First-principles data

LiFeCr4Se8 [F-43m] by r²SCAN => net spin moment 0.50 μ_B/atom
Hf4TiN4Cl [P-3m1] by PBE => net spin moment 0.00 μ_B/atom
C2H6OSe [P-1] by r²SCAN+D4 => net spin moment 0.00 μ_B/atom
KMnAs [P4/nmm] by PBE => net spin moment 0.00 μ_B/atom
VReRuGe [P4/nmm] by PBE => net spin moment 0.00 μ_B/atom
Sc2CoNi3Sn2 [Pn-3m] by PBEsol => net spin moment 0.00 μ_B/atom
LiCl·6H2O [P-4] by r²SCAN+D3 => net spin moment 0.00 μ_B/atom
TlMnTe2 [P-3m1] by r²SCAN => net spin moment 1.02 μ_B/atom
NiPO4 [Cmcm] by r²SCAN+rVV10 => net spin moment 0.17 μ_B/atom
YRu4B4 [P4_2/n] by PBE => net spin moment 0.00 μ_B/atom
NaSnN [P63mc] by r²SCAN+rVV10 => net spin moment 0.00 μ_B/atom
TiVF6 [P-1] by r²SCAN+U => net spin moment 0.38 μ_B/atom
Mg3Ni2Sb [Fmm2] by PBE => net spin moment 0.00 μ_B/atom
SrHg2ZnO4 [I4/mcm] by r²SCAN => net spin moment 0.00 μ_B/atom
Sc2Mn3Ir [P6_3/mmc] by r²SCAN (remark: the magnetic order is undecided) => net spin moment 0.00 μ_B/atom
CaBe2N2 [I4/mmm] by r²SCAN => net spin moment 0.00 μ_B/atom